1. S-doped rutile TiO₂ (1 S replacing O in 16 formula units), stress-free, space group Fmm2, the ideal rutile cell's axes a ≤ b: PBEsol (remark: the same calculation in r2SCAN+rVV10 missed its lab check; the rutile cell can't hold a distortion that may lower it; the cell is polar, so this may be a frozen ferroelectric's response; undoped rutile TiO2 comes out much too soft) soft-mode frequency along the a axis 36 1/cm, soft phonon frequency for polarization along b 36 1/cm, soft-mode frequency (E ∥ c) 44 1/cm, fraction of the a-axis ionic permittivity due to the soft mode 0.70, proportion of the ionic dielectric response along b arising from the soft phonon 0.70, fraction of the c-axis ionic permittivity due to the soft mode 0.67
2. rock-salt MgO with 4 Ga for Mg and 2 Mg vacancies in 16 formula units, lowest arrangement found, stress-free, space group C2/m, pseudocubic axes a ≤ b ≤ c: LDA (remark: the same calculation in r2SCAN+rVV10 missed its lab check) soft-mode frequency along the a axis 197 1/cm, soft phonon frequency for polarization along b 362 1/cm, soft-mode frequency (E ∥ c) 154 1/cm, fraction of the a-axis ionic permittivity due to the soft mode 0.11, proportion of the ionic dielectric response along b arising from the soft phonon 0.13, fraction of the c-axis ionic permittivity due to the soft mode 0.44
3. Zn/W co-substituted anatase TiO₂ with 1 Zn and 1 W on the Ti sublattice per 16 f.u., lowest-energy config. found, stress = 0, s.g. Pmm2, ideal-anatase axes a ≤ b: PBEsol (remark: the same calculation in r2SCAN+rVV10 missed its lab check) soft-mode frequency along the a axis 53 1/cm, soft phonon frequency for polarization along b 234 1/cm, soft-mode frequency (E ∥ c) 312 1/cm, fraction of the a-axis ionic permittivity due to the soft mode 0.16, proportion of the ionic dielectric response along b arising from the soft phonon 0.63, fraction of the c-axis ionic permittivity due to the soft mode 0.37
4. perovskite SrZrO₃ with 1 Mg substituting for Zr and 1 O vacancy per 8 formula units, most stable configuration found, fully relaxed, P1 symmetry, pseudocubic a ≤ b ≤ c: LDA (remark: the same calculation in r2SCAN+rVV10 missed its lab check) soft-mode frequency along the a axis 137 1/cm, soft phonon frequency for polarization along b 210 1/cm, soft-mode frequency (E ∥ c) 221 1/cm, fraction of the a-axis ionic permittivity due to the soft mode 0.06, proportion of the ionic dielectric response along b arising from the soft phonon 0.10, fraction of the c-axis ionic permittivity due to the soft mode 0.13